With RPBE at r2SCAN's lattice, we obtain for a substitutional sulfur dopant next to the nickel interstitial in Si (q = 0, point group Cs) a bond length S-Ni (at the defect, 64-site cell, one k-point) of 2.232 Å.